(2×1)-reconstructed Ge(100) surface with each dimer atom capped by a single Cl, etch step (*Ge)GeCl3 + HF(g) → *GeH + GeCl3F(g) (HF breaking the last Ge-Ge back bond; once the site has reacted with 2 Cl2), cell area 1.28 nm² by r2SCAN+rVV10 (remark: includes the strain of a crowded layer; its k-points omit Γ, so the gap may be too wide) -> highest occupied orbital energy of the initial slab on the absolute vacuum scale -6.62 eV, slab LUMO energy vs. vacuum before the reaction step -5.31 eV
hydroxylated monoclinic ZrO2(001), with 7.5 bridging OH per nm², reaction O-H* + WF6 → O-WF5* + HF (first ligand exchange), 1.07 nm² cell by r2SCAN+rVV10 -> post-reaction HOMO level of the slab relative to E_vac (any gaseous by-product removed) -8.01 eV, slab LUMO energy relative to vacuum after the reaction step (any gaseous product removed) -4.52 eV, outward dipole moment change Δμ per cell after the reaction step, relative to the surface before it, excluding any gas-phase product -0.56 e Å
OH-terminated α-cristobalite SiO2(101) with 4.9 OH nm⁻² as single silanols, reaction Si-O-H* + Sn(NMe2)4 → Si-O-Sn(NMe2)3* + HNMe2 (next cycle's ligand exchange; following O-H* + SiCl4 → O-SiCl3* + HCl and then O-SiCl3* + H2O → O-SiCl2(OH)* + HCl and then O-SiCl2(OH)* + H2O → O-SiCl(OH)2* + HCl and then O-SiCl(OH)2* + H2O → O-Si(OH)3* + HCl; the grafted Si is bonded to one O of the surface), cell area 1.63 nm² by r2SCAN+rVV10 -> top of the slab's occupied states referenced to vacuum before the step -7.95 eV, energy of the slab's lowest unoccupied state relative to the vacuum level before reaction -1.39 eV, transition-state shift in the cell's outward dipole with respect to the surface before the reaction step 0.67 e Å
adsorbate-free bixbyite In2O3(111), etch step *InCl2 + HCl(g) → *InCl2-Cl + H (on 1 O) (HCl splitting its H-Cl bond; once the site has reacted with 2 HCl), cell area 1.78 nm² by r2SCAN+rVV10 (remark: the reference surface relaxed to a lower form) -> highest occupied orbital energy of the initial slab on the absolute vacuum scale -6.68 eV, slab LUMO energy vs. vacuum before the reaction step -5.35 eV, difference in outward supercell dipole between the transition state and the starting surface (TS minus surface) -0.41 e Å
Si0.5Ge0.5(100), with OH on each dimer's Si and H on its Ge, on alternate sides of the row, etch step (*Ge)2(*GeH)Si(OH) + HCl(g) → (*Ge)2SiCl(OH) + *GeH2 (HCl breaking the Si-Ge dimer bond), at the Si that starts bonded to O at 1.66, Ge at 2.39, Ge at 2.39 and Ge at 2.46 Å, whose 2.46 Å bond breaks, 1.22 nm² cell by r2SCAN+rVV10 (remark: its k-points omit Γ, so the gap may be too wide; one random arrangement of the alloy) -> highest occupied orbital energy of the initial slab on the absolute vacuum scale -4.72 eV, slab LUMO energy vs. vacuum before the reaction step -3.24 eV, E_HOMO of the reacted slab (E_vac = 0, any gas product removed) -4.81 eV, lowest unoccupied energy level of the slab relative to vacuum after the reaction step and removal of any gaseous product -3.29 eV
diamond(100)(2×1) with a single H on every dimer atom, etch step (*C)CH3 → *CH + CH2(g) (CH2 leaving; once the site has reacted with 2 H2), cell area 1.01 nm² by r2SCAN+rVV10 (remark: its k-points omit Γ, so the gap may be too wide; may include the relief of strain in an etched pit) -> E_HOMO of the reacted slab (E_vac = 0, any gas product removed) -4.56 eV, lowest unoccupied energy level of the slab relative to vacuum after the reaction step and removal of any gaseous product -0.32 eV
bare a-Al2O3, etch step ClF3(g) → ClF2 (on 1 Al and 1 O) + F (on 1 Al) (ClF3 breaking its Cl-F bond), cell area 1.11 nm² by r2SCAN+rVV10 (remark: one patch of a glass that a learned potential made) -> highest occupied orbital energy of the initial slab on the absolute vacuum scale -7.20 eV, slab LUMO energy vs. vacuum before the reaction step -2.90 eV
pristine GaSb(110), etch step *GaBr + HBr(g) → *GaBr-Br + H (on 1 Sb), where Br is shared with Ga (HBr splitting its H-Br bond; once the site has reacted with 1 HBr), cell area 1.58 nm² by r2SCAN+rVV10 (remark: its k-points omit Γ, so the gap may be too wide) -> highest occupied orbital energy of the initial slab on the absolute vacuum scale -5.32 eV, slab LUMO energy vs. vacuum before the reaction step -4.01 eV
NH2/NH-terminated β-Si3N4(0001) (6.0 and 6.0 nm⁻², respectively), reaction N-H* + B(OEt)3 → N-B(OEt)2* + EtOH (first ligand exchange), cell area 1.50 nm² by r2SCAN+rVV10 -> top of the slab's occupied states referenced to vacuum before the step -4.24 eV, energy of the slab's lowest unoccupied state relative to the vacuum level before reaction -0.54 eV, transition-state shift in the cell's outward dipole with respect to the surface before the reaction step -0.18 e Å
SiC (4H polytype, (0001) surface, each top Si singly H-terminated), etch step (*C)SiH3 + *Si-H → *C-*Si + SiH4(g), where the two that stay were already bonded before the step (SiH4 leaving, with a neighbour's H; once the site has reacted with 2 H2), cell area 0.98 nm² by r2SCAN+rVV10 (remark: may include the relief of strain in an etched pit; on the hexagonally stacked one of this polytype's two terraces) -> E_HOMO of the reacted slab (E_vac = 0, any gas product removed) -5.55 eV, lowest unoccupied energy level of the slab relative to vacuum after the reaction step and removal of any gaseous product -3.48 eV, change in outward dipole moment per cell after the reaction step and removal of any gaseous product, relative to the surface before the step 0.02 e Å
clean (110) GaP, reaction NH3(g) → NH2* + H* (dissociative adsorption; NH2 goes to the Ga atom and H to the P atom) at two bonded surface atoms (bare Ga and bare P), cell area 1.25 nm² by r2SCAN+rVV10 (remark: its k-points omit Γ, so the gap may be too wide) -> top of the slab's occupied states referenced to vacuum before the step -5.79 eV, energy of the slab's lowest unoccupied state relative to the vacuum level before reaction -3.92 eV
H/Si(100)-(2×1) with one H at each end of every dimer, reaction Si-H* + AlEt3 → Si-Et* + AlHEt2 (ligand's swap with surface hydrogen), cell area 1.18 nm² by r2SCAN+rVV10 (remark: its k-points omit Γ, so the gap may be too wide) -> top of the slab's occupied states referenced to vacuum before the step -5.25 eV, energy of the slab's lowest unoccupied state relative to the vacuum level before reaction -3.56 eV, post-reaction HOMO level of the slab relative to E_vac (any gaseous by-product removed) -5.05 eV
clean (11-20) GaN, reaction PH3(g) → PH2* + H* (dissociative adsorption; PH2 goes to the Ga atom and H to the N atom) at two bonded surface atoms (bare Ga and bare N), cell area 1.14 nm² by r2SCAN+rVV10 (remark: its k-points omit Γ, so the gap may be too wide) -> top of the slab's occupied states referenced to vacuum before the step -6.22 eV, energy of the slab's lowest unoccupied state relative to the vacuum level before reaction -3.12 eV
pristine In0.5Ga0.5As(110), etch step *AsH + HF(g) → F (on 1 In) + *AsH-H (HF splitting its H-F bond; once the site has reacted with 1 HF), cell area 1.46 nm² by r2SCAN+rVV10 (remark: its k-points omit Γ, so the gap may be too wide; the alloy is an ordered stand-in) -> highest occupied orbital energy of the initial slab on the absolute vacuum scale -5.63 eV, slab LUMO energy vs. vacuum before the reaction step -3.97 eV
OH-covered a-InGaZnO4 with 6.9 OH sites per nm², reaction O-H* + InEt3 → O-InEt2* + C2H6 (first ligand exchange), cell area 1.16 nm² by r2SCAN+rVV10 (remark: one patch of a glass that a learned potential made) -> top of the slab's occupied states referenced to vacuum before the step -5.86 eV, energy of the slab's lowest unoccupied state relative to the vacuum level before reaction -3.99 eV, transition-state shift in the cell's outward dipole with respect to the surface before the reaction step 0.10 e Å
bare β-Ga2O3(010), etch step HCl(g) → Cl (on 2 Ga) + H (on 1 O) (HCl splitting its H-Cl bond, starting over Ga and O), 1.37 nm² cell by r2SCAN+rVV10 (remark: the surface is metastable, as it has a lower form) -> highest occupied orbital energy of the initial slab on the absolute vacuum scale -6.44 eV, slab LUMO energy vs. vacuum before the reaction step -4.57 eV, change in outward dipole moment per cell from the initial surface to the adsorbed products 0.07 e Å
TiO2(101) (anatase), bare, reaction Si2Cl6 → SiCl3* + SiCl3* (dissociative adsorption; SiCl3 = trichlorosilyl), cell area 1.16 nm² by r2SCAN+rVV10 -> top of the slab's occupied states referenced to vacuum before the step -7.85 eV, energy of the slab's lowest unoccupied state relative to the vacuum level before reaction -4.97 eV, transition-state shift in the cell's outward dipole with respect to the surface before the reaction step -0.53 e Å, Hirshfeld charge at the TS geometry of the Ti atom taking part in the reaction 0.89 e
OH-covered a-HfO2 with 6.7 OH sites per nm², reaction O-AlCl2* + H2O → O-AlCl(OH)* + HCl (co-reactant's ligand exchange; following O-H* + AlCl3 → O-AlCl2* + HCl; the grafted Al is bonded to one O and one OH of the surface), cell area 1.19 nm² by r2SCAN+rVV10 (remark: one patch of a glass that a learned potential made) -> top of the slab's occupied states referenced to vacuum before the step -6.61 eV, energy of the slab's lowest unoccupied state relative to the vacuum level before reaction -2.35 eV, post-reaction HOMO level of the slab relative to E_vac (any gaseous by-product removed) -6.16 eV, slab LUMO energy relative to vacuum after the reaction step (any gaseous product removed) -1.90 eV
Al0.5Ga0.5N(0001) with H covering the rest of the surface, reaction NH2* + H* → NH3(g) (recombinative desorption) at two neighbouring top atoms (Ga-NH2 and Ga-H), 0.75 ML H (per top-layer atom), cell area 1.02 nm² by r2SCAN+rVV10 (remark: its k-points omit Γ, so the gap may be too wide; one random arrangement of the alloy; the initial surface has a lower form; the surface rearranged as it relaxed) -> top of the slab's occupied states referenced to vacuum before the step -7.17 eV, energy of the slab's lowest unoccupied state relative to the vacuum level before reaction -3.45 eV
bare rutile SnO2(110) slab, etch step Br2(g) → Br (on 1 O) + Br (on 1 Sn) (Br2 breaking its Br-Br bond), cell area 1.29 nm² by r2SCAN+rVV10 (remark: sensitive to the slab's thickness) -> highest occupied orbital energy of the initial slab on the absolute vacuum scale -7.83 eV, slab LUMO energy vs. vacuum before the reaction step -6.43 eV, change in outward dipole moment per cell from the initial surface to the adsorbed products 0.08 e Å